First-principles data

PBEsol predicts that ilmenite-type ZnTiO3 (+1% uniaxial strain along [0001], other dimensions held) has a theoretical electronic band gap of 3.02 eV. In the lab, unstrained ZnTiO3 (R-3) shows a band gap of 3.06 eV. SCAN+rVV10 predicts that In3GaN3Sb (space group P3m1) (on the lattice of In3AlN3Sb) has a theoretical electronic band gap of 0.00 eV. r²SCAN gives tetragonal Mn2Fe5In (space group I4/mmm) (on the lattice of Mn2Fe5Al) a theoretical electronic band gap of 0.00 eV. PBEsol predicts that Au6GeSO8 (space group I41/amd) (on the lattice of Ag6GeSO8) has a theoretical electronic band gap of 0.00 eV. r²SCAN predicts that hexagonal Pd2Sn (space group P6_3/mmc) has a theoretical electronic band gap of 0.00 eV. As measured, Pd2Sn (C37, Pnma) has a band gap of 0 eV (a metal, no gap). SCAN+rVV10 predicts that monoclinic Ti2MoSiGe5 (space group C2) has a theoretical electronic band gap of 0.00 eV. r2SCANh predicts that C12H12S4 (space group P21/c) (at 1 GPa) has a theoretical electronic band gap of 2.12 eV. PBEsol+D3(BJ) gives SeS (space group P1) (+1% biaxial strain in the (001) plane) a theoretical electronic band gap of 1.71 eV. PBEsol predicts that FeGa4Al (space group I4/mcm) has a theoretical electronic band gap of 0.00 eV. HSE06 gives Y2NiZnO6 (space group R-3) a theoretical electronic band gap of 2.60 eV. HSE06 predicts that BaAgAsS4 (space group I-4) has a theoretical electronic band gap of 3.03 eV. r2SCAN+D3(BJ)+SOC predicts that trigonal AuPd2CuSn2 (space group P3m1) has a theoretical electronic band gap of 0.00 eV. optB88-vdW predicts that NaPb2GaO4 (space group I-42m) has a theoretical electronic band gap of 1.04 eV. r2SCANh predicts that alpha-SnSe (space group Pnma) (+4.5% shear strain between [100] and [001]) has a theoretical electronic band gap of 1.21 eV. Experimentally, unstrained SnSe (Pnma) has a band gap of 0.9 eV (indirect). PBEsol gives tetragonal SrSnO3 (space group P4/mbm) (on the lattice of CaSnO3) a theoretical electronic band gap of 2.25 eV. As measured, unstrained SrSnO3 (perovskite, Pnma) has an optical gap of 4.06 eV. HISS predicts that tetragonal MnFe4Al3 (space group P4/mmm) (+1% uniaxial strain along [001]) (remark: doubtful: it relaxed to a cell whose proportions differ from the given one's by over 8%) has a theoretical electronic band gap of 0.00 eV. HSE06 gives monoclinic ordered Al0.5Ga0.5NbO4 (space group Cm) (+0.5% uniaxial strain along [001]) a theoretical electronic band gap of 5.03 eV. HSE06 predicts that tetragonal SbSiSe (space group P4/nmm) has a theoretical electronic band gap of 0.00 eV. evGW0@r2SCAN gives rhombohedral TiSeHBr (space group R3m) (on the lattice of HfSeHBr) a theoretical electronic band gap of 2.17 eV. r2SCAN+rVV10 gives orthorhombic C7H9N (space group Fdd2) (at 1 GPa) a theoretical electronic band gap of 4.13 eV. r2SCAN+SOC gives tetragonal ZrNbMo2Cr4C4 (space group I4mm) (at 7.5 GPa) a theoretical electronic band gap of 0.00 eV. LDA gives Ti5ZnGe2 (space group I4/mmm) a theoretical electronic band gap of 0.00 eV. AM05 predicts that monoclinic Cs2HgPo2 (space group C2/m) has a theoretical electronic band gap of 0.85 eV. GW (G0W0@PBEsol) predicts that MgZn5S6 (space group C222) (-3% uniaxial strain along [001], other dimensions held) has a theoretical electronic band gap of 3.54 eV.